Calculated properties

According to harmonic transition-state theory on r2SCAN+rVV10//rev-vdW-DF2, CH₃CH₂I(a) → CH₃CHI(a) + H(a) on Ir(111) precovered with 1.9 hexafluoroacetylacetonato ligands/nm² (1.61 nm² cell, hfac: hexafluoroacetylacetonate) (remark: the same calculation in rev-vdW-DF2 missed its lab check on clean surfaces' barriers) has a log10 of the forward rate constant in s⁻¹ (200 °C) of 5.5, a log10 of the forward rate constant in s⁻¹ (300 °C) of 6.6, a log10 of the forward rate constant in s⁻¹ (400 °C) of 7.4 and a log10 of the backward rate constant in s⁻¹ (300 °C, per site at unit coverages) of 6.9.
According to harmonic transition-state theory on RPBE//rev-vdW-DF2, the reaction Ru(chd)(CO)3* + O* → Ru(CO)3* + cyclo[CH(O)CH2CH2CHCHCH]* on Ru(10-15) (chd: 1,3-cyclohexadiene) (remark: the barrier may be far too high, as the path may not begin at the reactant's lowest pose; only an estimate, as no saddle converged) has a log10 of the forward rate constant in s⁻¹ (200 °C, per site at unit coverages) of -19.9, a log10 of the forward rate constant in s⁻¹ (300 °C, per site at unit coverages) of -13.9 and a log10 of the forward rate constant in s⁻¹ (400 °C, per site at unit coverages) of -9.6.
At the harmonic transition-state theory on RPBE//rev-vdW-DF2 level, the dissociation of adsorbed CHC(O)O into adsorbed CC(O)O and H on Rh(100) shows a log10 of the forward rate constant in s⁻¹ (200 °C) of 7.7, a log10 of the forward rate constant in s⁻¹ (300 °C) of 8.7, a log10 of the forward rate constant in s⁻¹ (400 °C) of 9.4 and a log10 of the backward rate constant in s⁻¹ (300 °C, per site at unit coverages) of 6.8.
According to harmonic transition-state theory on RPBE//rev-vdW-DF2, the dissociation of adsorbed HCOOH to adsorbed HCO and OH on the Mo(321) surface with CH₂CHCH₂ preadsorbed at a coverage of 2.7 nm⁻² (in-plane cell area 1.11 nm²) has a log10 of the forward rate constant in s⁻¹ (200 °C) of 9.5, a log10 of the forward rate constant in s⁻¹ (300 °C) of 10.1, a log10 of the forward rate constant in s⁻¹ (400 °C) of 10.6 and a log10 of the backward rate constant in s⁻¹ (300 °C, per site at unit coverages) of -1.2.